| formula | space group | system | method | remark | result |
|---|---|---|---|---|---|
| BeCdSSe | P3m1 | V_Cd[0] defect, supercell size: 36 atoms, reference: pure elements | r²SCAN+D3(BJ)-ATM | - | formation energy 1.87 eV |
| NiCu4 | I4/mmm | (101) face, 7.4 Å thin film | r²SCAN+rVV10 | doubtful: it includes the strain energy of another functional's geometry | specific surface energy 2.34 J m⁻² |
| CaCo2Si2 | - | (100)-oriented film, approximately 10 Å thick, with Pd on the outermost Co sites | PBEsol+DMFT | - | calculated band gap Eg 0.00 eV |
| LaPdSb2 | P4/nmm | (100) face, 6.7 Å thin film | optB88-vdW | doubtful: it includes the strain energy of another functional's geometry | specific surface energy 0.94 J m⁻² |
| CaCuO2 | Cmcm | (001) face, 7.7 Å thin film | PET-MAD-S 1.6 (machine-learned potential) | - | specific surface energy 1.10 J m⁻² |
| Cr2C | R-3m | (11-20) face, 4.1 Å thin film | DFT-HSE06 | doubtful: it includes the strain energy of another functional's geometry | specific surface energy 3.46 J m⁻² |
| WTe2 | P-6m2 | isolated sheet, 2-layer | TASK | - | conduction band minimum below the vacuum level 3.34 eV |
| SrMo15 | Cmmm | middle impurity pair | rev-vdW-DF2 | doubtful: it includes the strain energy of another functional's geometry | pair interaction energy E_int (negative values indicate attraction) 0.156 eV |